Calculations on the band of the O-H stretch of OH bonded to Ge (one mode per cell) at the reacting site before the step Ge-O-H* + Hf(NMe2)4 → Ge-O-Hf(NMe2)3* + HNMe2 (earlier: GeCl4 binds at O-H and loses Cl as HCl, then H2O replaces the grafted group's Cl with OH, releasing HCl (three times)) on OH-terminated α-cristobalite SiO2(101) with 4.9 single Si-OH groups per nm² (in-plane cell area of 1.6 nm²) with GGA-PBEsol (remark: not checked against measurements) yield an infrared intensity (per cell, field normal to the surface) of 67 km/mol.